Simulation summary

crystal	case	method	remark	result	measured
ZrNi on 4H-SiC(0001)	-	r2SCAN with HSE06 band edges	this method failed its lab check	n-type Schottky barrier height 0.97 eV; p-type Schottky barrier height 2.16 eV	-
2D heterostructure MoS$_2$/SnS$_2$	-	r2SCAN+rVV10 with HSE06 band edges	this method failed a lab check: barrier for holes	band offset VBM(SnS$_2$) − VBM(MoS$_2$) -1.145 eV	-
tetragonal LaOF (001) grown on face-centered cubic Pt (100)	-	r2SCAN+rVV10	this method missed its lab check	out-of-plane static permittivity of the film's bulk crystal 10.7; optical dielectric constant of the film's bulk crystal along the film normal 3.15	-
In$_{0.875}$Al$_{0.125}$Sb/In$_{0.75}$Ga$_{0.25}$Sb interface grown on In$_{0.875}$Al$_{0.125}$Sb(001)	-	HSE06 + SOC	a layer has next to no gap	band offset CBM(In$_{0.75}$Ga$_{0.25}$Sb) − CBM(In$_{0.875}$Al$_{0.125}$Sb) -0.233 eV; band offset VBM(In$_{0.875}$Al$_{0.125}$Sb) − VBM(In$_{0.75}$Ga$_{0.25}$Sb) -0.084 eV; computed band gap of In$_{0.875}$Al$_{0.125}$Sb 0.305 eV; computed band gap of In$_{0.75}$Ga$_{0.25}$Sb -0.011 eV	-
Te incorporated on Ge or Si sites at the boundary between the Si$_{0.75}$Ge$_{0.25}$ layer and the underlying Si(110)	2D concentration of 0.6×10¹⁴ atoms per cm²	r²SCAN	the alloy is an ordered stand-in	energy change on moving the impurity from bulk silicon to the interface -0.07 eV; dopant energy at the interface relative to that in bulk Si$_{0.75}$Ge$_{0.25}$ 0.03 eV	-
Pt$_3$Si/CdSe (0001) Schottky contact	-	r²SCAN	-	interfacial energy γ 1.03 J/m2	-
Pt (001) on LiTaO$_3$ (10$\bar{1}$0)	-	r2SCAN+rVV10	this method failed a lab check: a work of adhesion's change between two substrates	W$_{sep}$ 1.24 J/m2; min(W$_{sep}$, 2γ_metal) 1.24 J/m2; contact angle 120 deg	-
cubic ZrN (100) grown on hexagonal MgTe (10$\bar{1}$0)	-	r2SCAN+rVV10	-	shortest interatomic distance across the interface 2.16 angstrom; interface dipole (ID) -1.87 eV	-
SiO$_2$ (001) (P4$_1$2$_1$2)/cubic ZnS (100) heterojunction	-	r2SCAN+rVV10 with HSE06 band edges	-	band offset VBM(SiO$_2$) − VBM(ZnS) -1.77 eV; band offset CBM(SiO$_2$) − CBM(ZnS) 2.38 eV	the interface of SiO2 with ZnS: valence band offset 2.8 eV (ZnS's edge is the higher, (111) face)
orthorhombic TiGe$_2$ (001) grown on cubic CsAu (110)	-	r2SCAN+rVV10	this method failed a lab check: work of separation	W$_{sep}$ 0.88 J/m2	-
orthorhombic Ni$_2$Si (001) grown on orthorhombic Ca$_2$Sn (100)	-	r2SCAN+rVV10	-	shortest interatomic distance across the interface 2.47 angstrom; interface dipole (ID) 2.43 eV	-
δ-TaNi$_3$ (001) on top of SnSe (010) (Cmcm)	-	r2SCAN+rVV10 with HSE06 band edges	this method failed a lab check: a barrier's change between two metals on one substrate	n-type Schottky barrier height -0.06 eV; p-type Schottky barrier height 0.55 eV	-
rhombohedral CdCN$_2$ (01$\bar{1}$2) grown on monoclinic Ag$_2$ZnSiO$_4$ (010)	-	r2SCAN+rVV10	-	W$_{sep}$ 1.16 J/m2; shortest interatomic distance across the interface 2.05 angstrom; interface dipole (ID) -0.65 eV	-
P-31m Ta2N(10-10) on R-3c Fe2O3(01-12)	-	r2SCAN+rVV10	this method failed a lab check: work of separation	W$_{sep}$ 3.80 J/m2	-
LaPt$_5$/ZnO (000$\bar{1}$) Schottky contact	-	r²SCAN	-	interfacial energy γ 0.53 J/m2	-
As in place of Si at the interface of Al(001) on Si(001)	1.69×10¹⁴ per cm²	r²SCAN	the contact is strongly strained; the reference site may not be converged; a lone dopant may differ; an idealized interface; this method failed its lab check	energy change on moving the impurity from bulk silicon to the interface -1.39 eV	-
ErAu$_2$/c-BN (001) Schottky contact	-	r2SCAN with HSE06 band edges	this method failed its lab check; 4f levels left out	n-type Schottky barrier height 3.04 eV; p-type Schottky barrier height 2.74 eV	-
Er$_3$Si$_5$/Si (111) Schottky contact, with interfacial Ca	-	r2SCAN with HSE06 band edges	this method failed its lab check; 4f levels left out	n-type Schottky barrier height 0.34 eV; p-type Schottky barrier height 0.78 eV	-
GaAs0.5P0.5/In0.0625Al0.875Ga0.0625P on GaP(001)	-	HSE06 + SOC	-	band offset CBM(In$_{0.0625}$Al$_{0.875}$Ga$_{0.0625}$P) − CBM(GaAs$_{0.5}$P$_{0.5}$) -0.541 eV; band offset VBM(GaAs$_{0.5}$P$_{0.5}$) − VBM(In$_{0.0625}$Al$_{0.875}$Ga$_{0.0625}$P) 0.872 eV; computed band gap of GaAs$_{0.5}$P$_{0.5}$ 1.816 eV; computed band gap of In$_{0.0625}$Al$_{0.875}$Ga$_{0.0625}$P 2.146 eV	-
hexagonal MoS$_2$ (0001)/trigonal CaZn$_2$P$_2$ (0001) heterojunction	-	r2SCAN+rVV10 with HSE06 band edges	-	band offset VBM(MoS$_2$) − VBM(CaZn$_2$P$_2$) -0.66 eV; band offset CBM(MoS$_2$) − CBM(CaZn$_2$P$_2$) -0.71 eV	-
tetragonal YB$_4$ (100) grown on hexagonal SrIn$_2$P$_2$ (0001)	-	r2SCAN+rVV10	-	shortest interatomic distance across the interface 2.26 angstrom; interface dipole (ID) -0.12 eV	-
hexagonal PdTe (10$\bar{1}$0) grown on orthorhombic perovskite BaTiO$_3$ (010)	-	r2SCAN+rVV10	this method failed a lab check: work of separation	W$_{sep}$ 0.55 J/m2	-
cubic YB$_{12}$ (110) grown on cubic La$_2$Hf$_2$O$_7$ (110)	-	r2SCAN+rVV10	-	shortest interatomic distance across the interface 1.44 angstrom; interface dipole (ID) 2.67 eV	-
Pnma PbCl2(001) on P6322 BaAl2O4(0001)	-	r2SCAN+rVV10 with HSE06 band edges	-	band offset VBM(PbCl$_2$) − VBM(BaAl$_2$O$_4$) -0.01 eV	-